Q: What does r²SCAN+rVV10 give for monoclinic LiNbO2F2 (P21/c)?
A: The ρ is 4.25 g/cm³, the energy relative to competing phases is -6 meV per atom and the atomisation energy per atom is 5.79 eV atom⁻¹.

Experiment gives SrCuO2 (Cmcm) a density of 5.32 g/cm³ (single crystal, X-ray density).
Task: estimate the r²SCAN+U+rVV10 result for orthorhombic SrCuO2.
Answer: ρ 5.40 g/cm³ and energy relative to competing phases -1 meV per atom